{"compound": "the gas-phase addition MoO2Br2 + HCHO → Mo(HCOO)(OH)Br2", "method": "PBE0-D3(BJ)//ωB97X-D3(BJ)", "remark": "not checked against measurements", "enthalpy of the singlet transition state for step 2 of 2 relative to the separated reactants at 298 K [kJ/mol]": 179.8}
{"compound": "gas-phase ligand-exchange reaction WOCl4 + AlH(CH3)2 → WH(O)Cl3 + Al(CH3)2Cl", "method": "ωB97M-V//ωB97X-D3(BJ)", "remark": "not checked against measurements; one step's saddle wasn't found in DFT", "enthalpy of the singlet transition state for step 2 of 2 relative to the separated reactants at 298 K [kJ/mol]": -95.5}
{"compound": "gas-phase protolysis Ru(EtCp)(dmpd) + HI → Ru(EtCp)I + Hdmpd", "system": "Hdmpd: 2,4-dimethyl-1,3-pentadiene, dmpd: 2,4-dimethylpentadienyl", "method": "ωB97M-V//ωB97X-D3(BJ)", "remark": "this method missed its lab check on activation energies; a far lower saddle may exist", "enthalpy of the singlet transition state for step 1 of 2 relative to the separated reactants at 298 K [kJ/mol]": -0.3}
{"compound": "gas-phase ligand-exchange reaction WF6 + AlH3 → WHF5 + AlH2F", "method": "PBE0-D3(BJ)//ωB97X-D3(BJ)", "remark": "not checked against measurements", "enthalpy of the singlet transition state for step 2 of 2 relative to the separated reactants at 298 K [kJ/mol]": -52.6}
{"compound": "gas-phase reaction TaI5 + N2H4 → Ta(NH2NH)I4 + HI", "method": "PW6B95-D3(BJ)//ωB97X-D3(BJ)", "remark": "the same calculation in ωB97M-V missed its lab check on activation energies", "enthalpy of the singlet transition state for step 1 of 2 relative to the separated reactants at 298 K [kJ/mol]": -46.1}
{"compound": "the gas-phase ligand exchange Ni(CH2CHCH2)Cp + AlH3 → NiH(CH2CHCH2) + AlH2Cp", "method": "PBE0-D3(BJ)//ωB97X-D3(BJ)", "remark": "not checked against measurements", "enthalpy of the singlet transition state for step 1 of 2 relative to the separated reactants at 298 K [kJ/mol]": -16.7}
{"compound": "gas-phase ligand-exchange reaction WF6 + BCl3 → WClF5 + BCl2F", "method": "CCSD(T)//ωB97X-D3(BJ)", "remark": "not checked against measurements; its basis overbinds saddles with such heavy atoms, so the barrier is probably too low", "enthalpy of the singlet transition state for step 2 of 2 relative to the separated reactants at 298 K [kJ/mol]": 60.6}
{"compound": "abstraction reaction RhCl(CO)2 + SiCl3 → Rh(CO)2 + SiCl4 in the gas phase", "method": "ωB97M-V//ωB97X-D3(BJ)", "remark": "this method missed its lab check on activation energies; the saddle lies below the separated products; part of the path wasn't followed, so the barrier may be higher", "transition-state enthalpy at 298 K (relative to the separated reactants, doublet path) [kJ/mol]": -131.4}
{"compound": "the gas-phase insertion MoOCl3 + SiH2 → MoO(SiH2Cl)Cl2", "method": "PW6B95-D3(BJ)//ωB97X-D3(BJ)", "remark": "the same calculation in ωB97M-V missed its lab check on activation energies", "transition-state enthalpy at 298 K (relative to the separated reactants, doublet path, step 2 of 2) [kJ/mol]": -226.8}
{"compound": "the gas-phase ligand exchange CuCl + Al(C2H5)3 → Cu(C2H5) + Al(C2H5)2Cl", "method": "PW6B95-D3(BJ)//ωB97X-D3(BJ)", "remark": "not checked against measurements", "enthalpy of the singlet transition state for step 2 of 2 relative to the separated reactants at 298 K [kJ/mol]": -140.4}
{"compound": "homogeneous gas reaction AlF3 + SiH2 → Al(SiH2F)F2 (bond insertion)", "method": "CCSD(T)//ωB97X-D3(BJ)", "remark": "the same calculation in ωB97M-V missed its lab check on activation energies", "enthalpy of the singlet transition state for step 2 of 2 relative to the separated reactants at 298 K [kJ/mol]": -124.4}
{"compound": "the gas-phase insertion SiH2(CH3)2 + SiH2 → CH3SiH(CH3)SiH3", "method": "CCSD(T)//ωB97X-D3(BJ)", "remark": "the same calculation in ωB97M-V missed its lab check on activation energies; a lower saddle may exist", "enthalpy of the singlet transition state for step 2 of 2 relative to the separated reactants at 298 K [kJ/mol]": -55.9}
{"compound": "the gas-phase insertion RhCl(CO)2 + SiF2 → Rh(SiClF2)(CO)2", "method": "ωB97M-V//ωB97X-D3(BJ)", "remark": "this method missed its lab check on activation energies", "enthalpy of the singlet transition state for step 2 of 2 relative to the separated reactants at 298 K [kJ/mol]": -172.3}
{"compound": "gas-phase ligand-exchange reaction TiBr4 + Al(C2H5)3 → Ti(C2H5)Br3 + Al(C2H5)2Br", "method": "PW6B95-D3(BJ)//ωB97X-D3(BJ)", "remark": "not checked against measurements", "enthalpy of the singlet transition state for step 2 of 2 relative to the separated reactants at 298 K [kJ/mol]": -31.0}
{"compound": "gas-phase ligand-exchange reaction RhF6 + AlCl3 → RhClF5 + AlCl2F", "method": "r2SCAN-D4//ωB97X-D3(BJ)", "remark": "not checked against measurements; a lower saddle may exist", "transition-state enthalpy at 298 K (relative to the separated reactants, quartet path, step 2 of 2) [kJ/mol]": -88.6}
{"compound": "gas-phase reaction RuCp2 + Si(NH2)4 → Ru(NH2)Cp + Si(NH2)3(cyclo[CHCHCHCHCH])", "system": "second reactant: a molecular model of an amino group; surface modeled: silicon nitride", "method": "PBE0-D3(BJ)//ωB97X-D3(BJ)", "remark": "not checked against measurements; another of the model's groups binds in the highest saddle, which may lie too low", "enthalpy of the singlet transition state for step 2 of 2 relative to the separated reactants at 298 K [kJ/mol]": 270.3}
{"compound": "gas-phase reaction Hf(N(CH3)2)3Cp + SiH(NH2)3 → HfH(N(CH3)2)2Cp + Si(NH2)3(N(CH3)2)", "system": "second reactant: a molecular model of a hydride on nitride; surface modeled: silicon nitride", "method": "PW6B95-D3(BJ)//ωB97X-D3(BJ)", "remark": "not checked against measurements", "enthalpy of the singlet transition state for step 2 of 2 relative to the separated reactants at 298 K [kJ/mol]": 8.5}
{"compound": "gas-phase ligand-exchange reaction GaF3 + AlH3 → GaHF2 + AlH2F", "method": "CCSD(T)//ωB97X-D3(BJ)", "remark": "not checked against measurements; its basis overbinds saddles with such heavy atoms, so the barrier is probably too low", "enthalpy of the singlet transition state for step 2 of 2 relative to the separated reactants at 298 K [kJ/mol]": -185.7}
{"compound": "gas-phase ligand-exchange reaction RhCl(PF3)2 + Al(CH3)3 → Rh(CH3)(PF3)2 + Al(CH3)2Cl", "method": "PW6B95-D3(BJ)//ωB97X-D3(BJ)", "remark": "not checked against measurements", "enthalpy of the singlet transition state for step 1 of 2 relative to the separated reactants at 298 K [kJ/mol]": -138.4}
{"compound": "the gas-phase reaction WCl5 + Si(OCH3)(OSiH3)3 → W(OSi(OSiH3)3)Cl4 + CH3Cl", "system": "second reactant: a molecular model of a methoxy group; surface modeled: silica", "method": "r2SCAN-D4//ωB97X-D3(BJ)", "remark": "not checked against measurements; strong spin-orbit coupling is left out", "transition-state enthalpy at 298 K (relative to the separated reactants, doublet path, step 1 of 2) [kJ/mol]": 29.6}
{"compound": "vapor-phase BH3 addition to WOCl4 producing WH(BH2O)Cl4", "method": "CCSD(T)//ωB97X-D3(BJ)", "remark": "not checked against measurements; its basis overbinds saddles with such heavy atoms, so the barrier is probably too low", "enthalpy of the singlet transition state for step 2 of 2 relative to the separated reactants at 298 K [kJ/mol]": -4.7}
{"compound": "homogeneous gas reaction MoO2Br2 + SiH2 → MoO2(SiH2Br)Br (bond insertion)", "method": "PBE0-D3(BJ)//ωB97X-D3(BJ)", "remark": "the same calculation in ωB97M-V missed its lab check on activation energies", "enthalpy of the singlet transition state for step 2 of 2 relative to the separated reactants at 298 K [kJ/mol]": -179.7}
{"compound": "the gas-phase oxidative addition RhH(CO)3 + H2 → RhH3(CO)3", "method": "ωB97M-V//ωB97X-D3(BJ)", "remark": "this method missed its lab check on activation energies; a lower saddle may exist", "enthalpy of the singlet transition state for step 1 of 2 relative to the separated reactants at 298 K [kJ/mol]": -0.3}
{"compound": "oxidative addition RhCl(PF3)(g) + SiH4(g) → RhH(SiH3)Cl(PF3)(g)", "method": "PBE0-D3(BJ)//ωB97X-D3(BJ)", "remark": "the same calculation in ωB97M-V missed its lab check on activation energies", "enthalpy of the transition state at 298 K relative to the separated reactants for step 2 of 2 on the triplet pathway [kJ/mol]": 35.1}
{"compound": "gas-phase ligand-exchange reaction B(CH3)3 + Zn(C2H5)2 → B(CH2CH3)(CH3)2 + Zn(C2H5)(CH3)", "method": "PBE0-D3(BJ)//ωB97X-D3(BJ)", "remark": "not checked against measurements", "enthalpy of the singlet transition state for step 1 of 2 relative to the separated reactants at 298 K [kJ/mol]": 10.9}
{"compound": "gas-phase reaction SiCl(CH3)3 + Si(NH2)4 → Si(CH3)3(NHSi(NH2)3) + HCl", "system": "second reactant: a molecular model of an amino group; surface modeled: silicon nitride", "method": "r2SCAN-D4//ωB97X-D3(BJ)", "remark": "not checked against measurements", "enthalpy of the singlet transition state for step 1 of 2 relative to the separated reactants at 298 K [kJ/mol]": 73.4}
{"compound": "the gas-phase oxygen transfer CoCp(CO) + N2O → CoOCp(CO) + N2", "method": "PBE0-D3(BJ)//ωB97X-D3(BJ)", "remark": "the same calculation in ωB97M-V missed its lab check on activation energies; part of the path wasn't followed, so the barrier may be higher", "enthalpy of the transition state at 298 K relative to the separated reactants for step 1 of 2 on the triplet pathway [kJ/mol]": 90.3}
{"compound": "gas-phase reaction Hf(MeCp)2(CH3)2 + HOSiH2OSiH2OH → Hf(OSiH2OSiH2OH)(MeCp)(CH3)2 + MeCpH", "system": "path: direct proton transfer from the second OH; second reactant: a molecular model of a pair of neighbouring silanols; surface modeled: silica; MeCpH: 1-methylcyclopentadiene", "method": "r2SCAN-D4//ωB97X-D3(BJ)", "remark": "not checked against measurements; part of the path wasn't followed, so the barrier may be higher", "enthalpy of the singlet transition state for step 2 of 2 relative to the separated reactants at 298 K [kJ/mol]": 22.0}
{"compound": "the gas-phase ligand exchange AlF3 + Zn(C2H5)2 → Al(C2H5)F2 + Zn(C2H5)F", "method": "PW6B95-D3(BJ)//ωB97X-D3(BJ)", "remark": "not checked against measurements; the saddle lies below the separated products; part of the path wasn't followed, so the barrier may be higher", "enthalpy of the singlet transition state relative to the separated reactants at 298 K [kJ/mol]": -99.9}
{"compound": "the gas-phase oxidative addition Ru(CO)3 + CH4 → RuH(CH3)(CO)3", "method": "PBE0-D3(BJ)//ωB97X-D3(BJ)", "remark": "the same calculation in ωB97M-V missed its lab check on activation energies; part of the path wasn't followed, so the barrier may be higher", "enthalpy of the singlet transition state relative to the separated reactants at 298 K [kJ/mol]": -7.7}
{"compound": "gas-phase ligand exchange Pt(CH3)2(cod) + Si2H6 → PtH(CH3)(cod) + CH3SiH2SiH3", "system": "cod: 1,5-cyclooctadiene", "method": "PBE0-D3(BJ)//ωB97X-D3(BJ)", "remark": "not checked against measurements; part of the path wasn't followed, so the barrier may be higher", "enthalpy of the singlet transition state for step 1 of 2 relative to the separated reactants at 298 K [kJ/mol]": 46.0}
{"compound": "the gas-phase ligand exchange TiBr4 + BCl3 → TiBr3Cl + BBrCl2", "method": "r2SCAN-D4//ωB97X-D3(BJ)", "remark": "not checked against measurements", "enthalpy of the singlet transition state for step 1 of 2 relative to the separated reactants at 298 K [kJ/mol]": 38.7}